Computed values

## TaWN2 (space group P-6m2, #187), (11-20) surface plane, 8.7 Å thick
PBEsol results
remark: doubtful: it includes the strain energy of another functional's geometry
γ_surf: 2.4 J/m²

## MgZn2Te3 (space group P3m1, #156), neutral O interstitial, vs. pure elements, 24 atoms/cell
PBE results
remark: doubtful: it includes the strain energy of another functional's geometry
defect formation energy: -1.3 eV